DFT results

With rev-vdW-DF2, we obtain for the H-elimination step cyclo[CH(O)CH2CH2CHCHCH2CH2CH]* → cyclo[CCH2CH2CH(O)CHCH2CH2CH]* + H* on an Ru(0001) slab a carbon-hydrogen distance in the activated complex (bond being broken) of 1.53 Å, a rigid-slab imaginary frequency at the first-order saddle point, given as a positive number of 775 cm⁻¹, a net Bader charge of the adsorbate at the transition state of -1.02 e and a ZPE correction to the forward barrier of -0.12 eV. Calculations on the reaction Ir(EtCp)(CO)2* + O* → Ir(cyclo[C(CHCH3)CHCHCHCH])(CO)2* + OH* on Ir(111) with rev-vdW-DF2 yield a carbon-hydrogen distance in the activated complex (bond being broken) of 1.39 Å, a length of the forming H-O bond in the transition state of 1.23 Å, a rigid-slab imaginary frequency at the first-order saddle point, given as a positive number of 1294 cm⁻¹, a net Bader charge of the adsorbate at the transition state of -0.67 e and a ZPE correction to the forward barrier of -0.16 eV. With rev-vdW-DF2, we obtain for the reaction cyclo[CH2CH2CH2CH2CH]* → cyclo[CH2CH2CH2CHCH]* + H* on Si-terminated HfSi(210) (axes b < c < a) a carbon-hydrogen distance in the activated complex (bond being broken) of 1.60 Å, a rigid-slab imaginary frequency at the first-order saddle point, given as a positive number of 759 cm⁻¹, a net Bader charge of the adsorbate at the transition state of -0.53 e and a ZPE correction to the forward barrier of -0.16 eV. With rev-vdW-DF2, we obtain for *CH3NH → *CH2NH + *H over Ni(111) a carbon-hydrogen distance in the activated complex (bond being broken) of 1.55 Å, a rigid-slab imaginary frequency at the first-order saddle point, given as a positive number of 966 cm⁻¹, a net Bader charge of the adsorbate at the transition state of -0.40 e and a ZPE correction to the forward barrier of -0.18 eV. Calculations on *CH3C(C)CH → *CH3C(C)C + *H over Rh(111) with rev-vdW-DF2 yield a carbon-hydrogen distance in the activated complex (bond being broken) of 1.63 Å, a rigid-slab imaginary frequency at the first-order saddle point, given as a positive number of 823 cm⁻¹, a net Bader charge of the adsorbate at the transition state of -0.52 e and a ZPE correction to the forward barrier of -0.15 eV. Calculations on the dissociation of cyclo[CH2CH2CH2CH2CH2CH]* into cyclo[CH2CH2CH2CH2CHCH]* and H* on the Si-terminated (112) surface of tetragonal WSi2 with rev-vdW-DF2 yield a carbon-hydrogen distance in the activated complex (bond being broken) of 2.02 Å, a rigid-slab imaginary frequency at the first-order saddle point, given as a positive number of 56 cm⁻¹, a net Bader charge of the adsorbate at the transition state of -0.54 e and a ZPE correction to the forward barrier of -0.18 eV. Calculations on the H-elimination step cyclo[CCHCHCHCH]* → cyclo[CCCHCHCH]* + H* on an Mo(111) slab with rev-vdW-DF2 yield a carbon-hydrogen distance in the activated complex (bond being broken) of 1.45 Å, a rigid-slab imaginary frequency at the first-order saddle point, given as a positive number of 799 cm⁻¹, a net Bader charge of the adsorbate at the transition state of -1.60 e and a ZPE correction to the forward barrier of -0.19 eV. Calculations on the surface reaction Cp_ad → cyclo[CCHCHCHCH]_ad + H_ad on HfN(100) terminated by Hf and N with rev-vdW-DF2 yield a carbon-hydrogen distance in the activated complex (bond being broken) of 1.68 Å, a rigid-slab imaginary frequency at the first-order saddle point, given as a positive number of 988 cm⁻¹, a net Bader charge of the adsorbate at the transition state of -1.32 e and a ZPE correction to the forward barrier of -0.16 eV. With rev-vdW-DF2, we obtain for the MoSi2(10-11) surface reaction CHNH* → CNH* + H* (hexagonal crystal structure, Si-terminated slab) a carbon-hydrogen distance in the activated complex (bond being broken) of 1.60 Å, a rigid-slab imaginary frequency at the first-order saddle point, given as a positive number of 985 cm⁻¹, a net Bader charge of the adsorbate at the transition state of -1.53 e and a ZPE correction to the forward barrier of -0.16 eV. With rev-vdW-DF2, we obtain for *CH2CHCHCHCHCHCC + *O → *CHCHCHCHCHCHCC + *OH on Cu(111) a carbon-hydrogen distance in the activated complex (bond being broken) of 1.41 Å, a length of the forming H-O bond in the transition state of 1.25 Å, a rigid-slab imaginary frequency at the first-order saddle point, given as a positive number of 1502 cm⁻¹, a net Bader charge of the adsorbate at the transition state of -1.78 e and a ZPE correction to the forward barrier of -0.18 eV. With rev-vdW-DF2, we obtain for CH2_ad → CH_ad + H_ad on Al-terminated γ-TiAl (110) a carbon-hydrogen distance in the activated complex (bond being broken) of 1.66 Å, a rigid-slab imaginary frequency at the first-order saddle point, given as a positive number of 968 cm⁻¹, a net Bader charge of the adsorbate at the transition state of -2.03 e and a ZPE correction to the forward barrier of -0.13 eV. With rev-vdW-DF2, we obtain for the reaction tmeda* → CH3N(CH3)CH2CHN(CH3)CH3* + H* on Al/Ni-terminated NiAl(110) (tmeda: tetramethylethylenediamine) a carbon-hydrogen distance in the activated complex (bond being broken) of 1.50 Å, a rigid-slab imaginary frequency at the first-order saddle point, given as a positive number of 971 cm⁻¹, a net Bader charge of the adsorbate at the transition state of -0.47 e and a ZPE correction to the forward barrier of -0.17 eV. With rev-vdW-DF2, we obtain for *W(CH3)6 → *W(CH2)(CH3)5 + *H over W(110) (remark: a reactant or product has no intact minimum) a carbon-hydrogen distance in the activated complex (bond being broken) of 1.49 Å, a rigid-slab imaginary frequency at the first-order saddle point, given as a positive number of 1062 cm⁻¹, a net Bader charge of the adsorbate at the transition state of -0.45 e and a ZPE correction to the forward barrier of -0.14 eV.